| formula | system | functional | remark | percentage of sites whose stable charge state is +1 [%] | percentage of sites whose stable charge state is -1 [%] |
|---|---|---|---|---|---|
| amorphous indium tantalum oxide (In:Ta = 5:1 in atomic ratio) with interstitial hydrogen | n = 12 electron-trap sites, E$_{F}$ = E$_{CBM}$ | DD-PBE0 | a learned potential made the glass; not checked against measurements; single trapped electrons weren't searched, and may be lower in hybrids | 92 | 8 |
| H_i defect in amorphous Ga-Sn-Zn oxide, cation ratio Ga:Sn:Zn = 1:2:4 | n = 12 electron-trap sites, E$_{F}$ = E$_{CBM}$ | HISS | a learned potential made the glass; not checked against measurements | 67 | 33 |